First-principles data

compound & symmetry & case & method & remark & result \\
\hline
Al$_{2}$NiSc intermetallic & Cmcm & r2SCAN-optimized geometry with lattice parameters a < c < b & r²SCAN & - & average Fermi velocity 5.38 ×10⁵ m/s \\
Ta2C & P-3m1 & Si on Ta's site & PBEsol on r²SCAN geometries & not checked against measurements & heat of solution of silicon (references: bulk Si and bulk Ta) 2.77 eV \\
a-InGaZnO$_{4}$ (cooling rate 270 K/ps) & - & In atom (neighbours O at 2.08, 2.11, 2.13 and 2.48 Å; H at 1.85 Å; nearest metal Ga at 3.03 Å; 1.85 Å from the defect) at an O vacancy holding one H (charge -1; as H on metal; the missing O was bonded to 2 In and 1 Ga; nearest metals Ga at 1.6 Å, In at 2.1 Å, In at 2.7 Å, Ga at 3.5 Å and Ga at 3.6 Å) & r²SCAN & such values missed their lab check, which had only other elements; a learned potential made the glass; it may ionize in a larger cell; metals trap two of the electrons, and in HSE06 such forms are almost never as stable as charge +1 & ¹¹⁵In nuclear quadrupole coupling constant (C_Q) -135 MHz; electric field gradient asymmetry parameter 0.77 \\
layered hexagonal (held flat) AlN with Ca on 16.7% of the cation sites and Ti on 16.7% of the cation sites & - & stress-free, one quasi-random Al32Ca8Ti8N48 cell & r²SCAN+rVV10 & - & effective coordination number (ECN) of N 4.2; d$_{mean}$(N), bond length 1.989 Å \\
an As dangling bond (backed by one Al, one Ga and one In) near the interface of Al2O3 on As-terminated In0.5Ga0.5As(001) & - & 1.1 Å into the In0.5Ga0.5As from interface 1, the upper As-terminated (001) face of In0.5Ga0.5As against Al2O3, total charge -1, reaction: As-H + H in a bond of the channel → bare As + H2 & HSE06 + transition-state theory with a kT/h prefactor & one path at one site in one model; the bonds that change differ from those named; the H2 is bound to the site; not checked against measurements & base-10 logarithm of the zero-point-corrected forward rate in s⁻¹ at 125 °C -2.2; base-10 logarithm of the zero-point-corrected forward rate in s⁻¹ at 400 °C 4.2 \\
the gas-phase dissociative ionization e⁻ + dmae → (CH3)2NCH2CH2⁺ (rearranged) + O + 2 e⁻ & - & parent molecule: 2-dimethylaminoethoxyl radical & ωB97M-V//ωB97X-D3(BJ) & not checked against measurements & minimum energy thermochemically required for the reaction at 0 K 8.71 eV \\
bare Cu(111) & - & reaction SiH2I2 → SiHI2* + H*, 0.88 nm² cell, gas at 10 Pa & transition-state theory on r²SCAN+rVV10 & this method missed its lab check on sticking probabilities; the adsorbed molecule has a nearly broken bond; with estimated vibrations & log10 of the prefactor of the reaction from the adsorbed state in s⁻¹ at 250 °C 13.4; log10 of the rate constant from the adsorbed state in s⁻¹ at 250 °C 1.5 \\
4H-SiC(0001) that is otherwise covered with H & - & reaction NH3(g) → NH2* + H* (dissociative adsorption) at two neighbouring top atoms (bare Si and bare Si), 0.98 nm² surface cell & ωB97M-V//r²SCAN+rVV10 & r2SCAN+rVV10 missed its lab check on barriers; a spin crossing wasn't calculated & surface reaction barrier from the adsorbed reactant, E$_{act}$ 0.22 eV; reverse barrier height E$_{b}$,rev 2.22 eV \\
the reaction CH3CH2CH2CH3* → CH3CH2CH2CH2* + H* on Ni/Si-terminated NiSi(111) & - & - & rev-vdW-DF2 & not checked against measurements & Δ$_{r}$E for separately adsorbed species -0.86 eV \\
In-Ga-Zn oxide (amorphous, 2:1:2 metal atomic ratio) & - & O atom (bonded to 3 In and 1 Zn; 2.00 Å from the defect) at interstitial H (charge -1; as a hydroxyl; nearest metals Zn at 2.6 Å, In at 2.7 Å, In at 2.7 Å, Zn at 2.9 Å and In at 2.9 Å) & LAK on r²SCAN geometries & such values missed their lab check; a learned potential made the glass; it may ionize in a larger cell; metals trap two of the electrons, and in HSE06 such forms are almost never as stable as charge +1 & ¹⁷O quadrupolar coupling constant C_Q -2.72 MHz \\
second transition state for Ga–O bond cleavage in the Ga$_{2}$O$_{3}$ cluster model Ga(OH)F(H$_{2}$O)-OGa(OH)$_{2}$(H$_{2}$O) by HF and H$_{3}$O⁺ in aqueous solution & - & 3 further explicit waters, etchant at 1 mol/L, its parts already together, a path on which the metal first binds the new group; at this point: Ga-O breaks and H transfer & ωB97M-V/SMD//B3LYP-D4 & - & Wiberg bond index (WBI) for the Ga-O bond to the departing group 0.18; IAO charge on the central Ga atom 1.41 e; IAO charge on the leaving O -0.70 e \\
dissociative electron ionisation of an isolated WSF$_{4}$ molecule into WSF$_{3}$⁺, atomic fluorine and 2 outgoing electrons & - & - & B2GP-PLYP-D3(BJ)//ωB97X-D3(BJ) & not checked against measurements & minimum energy thermochemically required for the reaction at 0 K 13.31 eV \\